First-principles data

We ran vdW-DF2 on Cu2HgSiTe2S2 in Fmm2 and found that its alloy formation enthalpy from the I-42m parent compounds Cu2HgSiTe4 and Cu2HgSiS4 is 31.76 meV/atom.